Simulation summary

| compound | symmetry | system | functional | remark | result |
|---|---|---|---|---|---|
| intermetallic TiTaWAl | P4mm | - | PBEsol+DMFT | - | largest long-lived d-shell local moment in the paramagnetic state 0.051 μB; largest equal-time local magnetic moment of any d shell 1.607 μB; mass enhancement m*/m 1.043 |
| intermetallic Ta4Cr3 | Cmmm | vanadium substitutional on tantalum (15-fold site), 1-in-16 replacement | PBEsol+DMFT | - | largest long-lived d-shell local moment in the paramagnetic state 0.291 μB; largest equal-time local magnetic moment of any d shell 1.987 μB |
| AlCo2GaNi2Ti2 | P-4m2 | point defect V_Ti[0] (site 2 of 2), 32-site supercell | PBEsol+DMFT | - | largest long-lived d-shell local moment in the paramagnetic state 0.488 μB; largest equal-time local magnetic moment of any d shell 1.593 μB |
| full-Heusler Co2GeTi(110) | - | 8.2 Å thick film | PBEsol+DMFT | - | largest long-lived d-shell local moment in the paramagnetic state 0.320 μB; largest equal-time local magnetic moment of any d shell 1.593 μB; mass enhancement m*/m 1.482 |
| intermetallic WRh2Co | - | (100) film, t_film ≈ 8 Å, surface ∥ parent {0001}_hex | PBEsol+DMFT | - | largest long-lived d-shell local moment in the paramagnetic state 0.627 μB; largest equal-time local magnetic moment of any d shell 1.574 μB; mass enhancement m*/m 1.586 |
| nickel germanide Ni5Ge | C2/m | (100) slab, 11.0 Å thick film | PBEsol+DMFT | - | largest long-lived d-shell local moment in the paramagnetic state 0.347 μB; largest equal-time local magnetic moment of any d shell 1.024 μB; mass enhancement m*/m 1.978 |
| Fe2TlSe2 | I4/mmm | - | PBEsol+DMFT | - | largest long-lived d-shell local moment in the paramagnetic state 2.803 μB; largest equal-time local magnetic moment of any d shell 2.936 μB |
| Zr3Ti2Ag | P4/mmm | - | PBEsol+DMFT | - | largest long-lived d-shell local moment in the paramagnetic state 0.154 μB; largest equal-time local magnetic moment of any d shell 1.645 μB; mass enhancement m*/m 1.081 |
| BaBiFeLaO6 | Cm | - | PBEsol+DMFT | - | largest long-lived d-shell local moment in the paramagnetic state 4.383 μB; largest equal-time local magnetic moment of any d shell 4.459 μB |
| indium manganese fluoride InMnF3 | Ama2 | - | PBEsol+DMFT | not the ground state | largest long-lived d-shell local moment in the paramagnetic state 4.911 μB; largest equal-time local magnetic moment of any d shell 4.920 μB |
| Ti4TaV3C4 | R3m | Mg substituting for Ti (site 2 of 2), 1 in 8 | PBEsol+DMFT | - | largest long-lived d-shell local moment in the paramagnetic state 0.211 μB; largest equal-time local magnetic moment of any d shell 1.806 μB |
| intermetallic Co2Ni3 | I4/mmm | - | PBEsol+DMFT | - | largest long-lived d-shell local moment in the paramagnetic state 1.104 μB; largest equal-time local magnetic moment of any d shell 1.698 μB; mass enhancement m*/m 2.534 |
| barium strontium ruthenium oxide BaSrRu2O6 | P6_3/mmc | - | PBEsol+DMFT | - | largest long-lived d-shell local moment in the paramagnetic state 0.710 μB; largest equal-time local magnetic moment of any d shell 1.666 μB; mass enhancement m*/m 1.791 |
| magnesium scandium manganese oxide MgSc2MnO6 | R-3 | - | PBEsol+DMFT | - | largest long-lived d-shell local moment in the paramagnetic state 2.943 μB; largest equal-time local magnetic moment of any d shell 3.144 μB |
| intermetallic Co3Ga2Al | P4/mmm | point defect N_i[0], 24-site supercell | PBEsol+DMFT | - | largest long-lived d-shell local moment in the paramagnetic state 0.326 μB; largest equal-time local magnetic moment of any d shell 1.398 μB |
| tetragonal BCr2 | - | - | PBEsol+DMFT | - | largest long-lived d-shell local moment in the paramagnetic state 0.231 μB; largest equal-time local magnetic moment of any d shell 1.936 μB |
| zirconium iron nickel germanide Zr3Fe3NiGe2 | P31m | point defect Al_Ge, 1-in-6 replacement | PBEsol+DMFT | - | largest long-lived d-shell local moment in the paramagnetic state 1.465 μB; largest equal-time local magnetic moment of any d shell 2.232 μB |
| intermetallic FePd3Ni4 | I4/mmm | - | PBEsol+DMFT | - | largest long-lived d-shell local moment in the paramagnetic state 2.813 μB; largest equal-time local magnetic moment of any d shell 2.952 μB |
| C2Cr4PZn | P-6m2 | - | PBEsol+DMFT | - | largest long-lived d-shell local moment in the paramagnetic state 0.387 μB; largest equal-time local magnetic moment of any d shell 1.966 μB |
| MAX-phase AlNTi2 | - | point defect Cl_N, 1-in-8 replacement | PBEsol+DMFT | - | largest long-lived d-shell local moment in the paramagnetic state 0.102 μB; largest equal-time local magnetic moment of any d shell 1.611 μB |
| L12 Fe3Ge | - | - | PBEsol+DMFT | - | largest long-lived d-shell local moment in the paramagnetic state 1.746 μB; largest equal-time local magnetic moment of any d shell 2.308 μB |
| vanadium sulfide V3S4 | C2/m | (110) slab, 9.2 Å thick film | PBEsol+DMFT | not the ground state | largest long-lived d-shell local moment in the paramagnetic state 1.854 μB; largest equal-time local magnetic moment of any d shell 2.406 μB |
| intermetallic Pt3Ni4Al7 | P4/mmm | - | PBEsol+DMFT | - | largest long-lived d-shell local moment in the paramagnetic state 0.040 μB; largest equal-time local magnetic moment of any d shell 0.924 μB |
| intermetallic Ta2Fe7NiRh2 | Cmm2 | near pair | PBEsol+DMFT | - | largest long-lived d-shell local moment in the paramagnetic state 1.450 μB; largest equal-time local magnetic moment of any d shell 2.173 μB |
| hafnium titanium vanadium selenide HfTiV2Se8 | C2/m | sheet, 2L | PBEsol+DMFT | - | largest long-lived d-shell local moment in the paramagnetic state 1.018 μB; largest equal-time local magnetic moment of any d shell 2.003 μB; mass enhancement m*/m 1.851 |
| AsHf2NiP | P6_3/mmc | point defect Pt_Ni, 1-in-6 replacement | PBEsol+DMFT | - | largest long-lived d-shell local moment in the paramagnetic state 0.031 μB; largest equal-time local magnetic moment of any d shell 0.965 μB |
| intermetallic NiAu2 | - | (001) film, t ≈ 13 Å, outermost Au atoms replaced with Cu | PBEsol+DMFT | - | largest long-lived d-shell local moment in the paramagnetic state 0.464 μB; largest equal-time local magnetic moment of any d shell 1.017 μB; mass enhancement m*/m 2.376 |
| Fe6AlSn | P4/mmm | - | PBEsol+DMFT | - | largest long-lived d-shell local moment in the paramagnetic state 2.398 μB; largest equal-time local magnetic moment of any d shell 2.649 μB |
| LiNbO2 | R3m | (11-20) surface, 5.8 Å film | PBEsol+DMFT | - | largest long-lived d-shell local moment in the paramagnetic state 0.047 μB; largest equal-time local magnetic moment of any d shell 1.512 μB |
| Ag3C6FeN6 | P-31m | - | PBEsol+DMFT | - | largest long-lived d-shell local moment in the paramagnetic state 0.881 μB; largest equal-time local magnetic moment of any d shell 1.637 μB |
| intermetallic Ti3Pd2Al2 | R-3m | - | PBEsol+DMFT | - | largest long-lived d-shell local moment in the paramagnetic state 0.674 μB; largest equal-time local magnetic moment of any d shell 1.751 μB |
| intermetallic Sc2Co3Al | R-3m | point defect V_Al[0], 24-site supercell | PBEsol+DMFT | - | largest long-lived d-shell local moment in the paramagnetic state 0.448 μB; largest equal-time local magnetic moment of any d shell 1.488 μB |